Computed values

[r²SCANh] Be4Ga2Ge3SiN10 (P2_1, no. 4): energy of formation = -0.86 eV per atom
[r²SCAN+rVV10] Ca5CAs2 (P2_1/c, no. 14): energy of formation = -0.88 eV per atom